BaHfAs2O8 (space group C2/m), at 4 GPa / HSE06+BSE / lowest direct exciton binding energy 0.935 eV / energy of the lowest optically active exciton 5.140 eV / refractive index at 589 nm including excitonic effects 1.883
thortveitite-type Sc2Ge2O7 (space group C2/m), +1.5% biaxial strain in the (100) plane / HSE06+BSE / lowest direct exciton binding energy 0.910 eV / energy of the lowest optically active exciton 5.379 eV / refractive index at 589 nm including excitonic effects 1.956 [measured: unstrained Sc2Ge2O7 (C2/m): refractive index 1.847]
WAl2O6 (space group P-31m, trigonal), -2.4% equibiaxial strain in (0001) / HSE06+BSE / lowest direct exciton binding energy 1.080 eV / energy of the lowest optically active exciton 3.427 eV / refractive index at 589 nm including excitonic effects 2.317
KRbAg2O4 (space group Amm2) / HSE06+BSE / lowest direct exciton binding energy 2.099 eV / energy of the lowest optically active exciton 2.366 eV
zinc-blende beryllium sulphide (space group F-43m, cubic), uniaxially strained by -2% along [001] / HSE06+BSE (remark: doubtful: the k-points may have missed a band edge, or a crossing of bands) / lowest direct exciton binding energy 0.365 eV
InCdTlCl6 (space group P312, trigonal) / HSE06+BSE / lowest direct exciton binding energy 1.042 eV / energy of the lowest optically active exciton 3.507 eV / refractive index at 589 nm including excitonic effects 2.001
Rb2SeSO5 (space group P1, triclinic) / G0W0+BSE / lowest direct exciton binding energy 2.503 eV / energy of the lowest optically active exciton 4.923 eV / refractive index at 589 nm including excitonic effects 1.576
NaKC2 (space group Pmmn, orthorhombic) / HSE06+BSE / lowest direct exciton binding energy 1.835 eV / energy of the lowest optically active exciton 4.277 eV / refractive index at 589 nm including excitonic effects 1.809